First-principles data

At the transition-state theory on HSE06-D3(BJ)//r2SCAN+rVV10 level, the reaction [CH3O3S]* + HfCp(NMe2)3 → NMe2* + [CH3O3S]Hf(C5H5)(NMe2)2 (HfCp(NMe2)3 = (cyclopentadienyl)tris(dimethylamido)hafnium) at a full inhibitor layer of methanesulfonic acid (bound by MeSO3H + OH* → CH3SO3* + H2O; 3.4 per nm²) on OH-terminated amorphous SiO2 (4.1 OH nm⁻²) (1.45 nm² cell, gas at 10 Pa) (remark: not checked against measurements; an unconfirmed saddle; one patch of a glass that a learned potential made; the slab has a lower form; with estimated vibrations) shows a Arrhenius activation energy of the reaction from the adsorbed state (250 °C) of 1.53 eV, a log10 of the rate constant of the reaction from the adsorbed state in s⁻¹ (250 °C) of -4.5, a log10 of the reverse rate constant in s⁻¹ (250 °C) of -6.8 and a log10 of the reaction probability per collision (250 °C) of -16.6.
At the transition-state theory on optB88-vdW//r2SCAN+rVV10 level, the reaction [C4H11O3Si]* + Mo(CO)6 → [C4H11O3Si]Mo(CO)5* + CO at a full inhibitor layer of butyltrihydroxysilane (bound by Si(nBu)(OH)3 + NH2* → SiC4H11O3* + NH3; 3.4 per nm²), less one molecule per cell, on a-Si3N4 surface bearing 4.3 NH2 groups and 4.3 NH groups per nm² (1.16 nm² cell, gas at 10 Pa) (remark: not checked against measurements; an unconfirmed saddle; its edge-sharing tetrahedra may be unusually reactive; one patch of a glass that a learned potential made; the reference layer relaxed to a lower form; the slab has a lower form; with estimated vibrations) shows a Arrhenius activation energy of the reaction from the adsorbed state (250 °C) of 1.39 eV, a log10 of the rate constant of the reaction from the adsorbed state in s⁻¹ (250 °C) of -1.8, a log10 of the reverse rate constant in s⁻¹ (250 °C) of 6.9 and a log10 of the reaction probability per collision (250 °C) of -8.6.
According to transition-state theory on optB88-vdW//r2SCAN+rVV10, the reaction Hf(NMe2)4 → C8H23HfN4* + H* (by C-H scission; Hf(NMe2)4 = tetrakis(dimethylamido)hafnium) at a full inhibitor layer of thiophene (bound by thiophene → C4H4S*; 2.5 per nm²) on clean ruthenium (0001) surface (1.57 nm² cell, gas at 10 Pa) (remark: not checked against measurements; with estimated vibrations) has a Arrhenius activation energy of the reaction from the adsorbed state (250 °C) of 0.57 eV, a log10 of the rate constant of the reaction from the adsorbed state in s⁻¹ (250 °C) of 7.6, a log10 of the reverse rate constant in s⁻¹ (250 °C) of 11.3 and a log10 of the reaction probability per collision (250 °C) of -4.7.
According to transition-state theory on rev-vdW-DF2//r2SCAN+rVV10, the reaction HfCl4 → HfCl3* + Cl* at a full inhibitor layer of ethanethiol (bound by EtSH → C2H5S* + ½ H2; 6.1 per nm²), less one molecule per cell, on clean tungsten (110) surface (1.48 nm² cell, gas at 10 Pa) (remark: not checked against measurements; from a constrained structure, not a true saddle; the top may be a constrained point on the way into the layer; with estimated vibrations) has a Arrhenius activation energy of the reaction from the adsorbed state (250 °C) of 0.34 eV, a log10 of the rate constant of the reaction from the adsorbed state in s⁻¹ (250 °C) of 8.9, a log10 of the reverse rate constant in s⁻¹ (250 °C) of 1.9 and a log10 of the forward rate per site in s⁻¹, ignoring the reverse reaction (250 °C) of -1.3.